Calculated properties

Sc2Hf2Ir3 (C2/m)
functional: PBEsol
DOS within ~0.4 eV of EF: 0.407 states/eV per atom

(001)-oriented orthorhombic TbZn₃ surface (Pnma), 4.9 Å thick film
functional: SevenNet-l3i5 (machine-learned potential)
specific surface energy: 0.66 J/m²

monoclinic MoVS₃Se (Pm), sheet, 1 layer thick
functional: BEEF-vdW
remark: doubtful: it includes the strain energy of another functional's geometry
formation energy: -0.77 eV atom⁻¹

orthorhombic Rh₄Sn₅ (Fmmm), neutral point defect Sn_Rh (site 3 of 3), Rh-rich limit, 36-atom supercell
functional: r²SCAN
E_f: 2.87 eV